the aqueous cleavage of the Si-N bond of Si(OH)3-NHSiH3 (a cluster model of silicon nitride) by HF with H3PO4, 3 further explicit waters, etchant at 1 mol/L, its parts already together, associative path by LC-ωPBE-D3(BJ)/SMD//B3LYP-D4 (remark: this method missed its lab check; ωB97M-V's Si-N barriers are far below those from measured etch rates) → overall free-energy barrier ΔG‡ (25 °C, largest climb from the reactants or any earlier minimum) 44.4 kJ mol⁻¹, log10 of the per-bond transition state theory rate in s⁻¹ at 25 °C with 1 M preformed etchant complex 5.0
aqueous cleavage of the Si-O bond of Si(OH)3-OB(OH)3⁻ (a cluster model of borosilicate glass) by water, pure water, 3 explicit water molecules added, associative alternative to the lowest pathway identified by LC-ωPBE-D3(BJ)/SMD//B3LYP-D4 (remark: this method missed its lab check) → overall free-energy barrier ΔG‡ (25 °C, largest climb from the reactants or any earlier minimum) 109.6 kJ mol⁻¹